1. bare Ru(0001) surface, reacted H2 (split into 2 × H (on Ru)), surface coverage 0.99 nm⁻²: r2SCAN on r2SCAN+rVV10 geometries (remark: other products may be lower) work function with the adsorbate present 5.05 eV